compound & symmetry & system & method & remark & quadrupole coupling eQVzz/h of ²⁷Al [MHz] & net spin on the atom (in its Voronoi cell) [electrons] \\
\hline
alpha-Al2O3 & R-3c & C on O's site next to a vacancy of O, charge -1, spin 1/2, about C1 symmetry, nucleus: Al with 5 O at 1.89 to 2.08 Å and 1 C at 1.91 Å, 5.68 Å from the atom with the most spin & r²SCAN on HSE06 geometries & - & -11.9 & 0.038 \\
wurtzite AlN & #186 & interstitial C atom (C(i)), charge +3, spin 1/2, about C3v symmetry, nucleus: Al with 4 N at 1.86 to 2.01 Å, 2.45 Å from the atom with the most spin, mean of 3 alike & DD-PBE0 on HSE06 geometries & this charge is never the stable one; a lower, rearranged state exists & 14.1 & 0.019 \\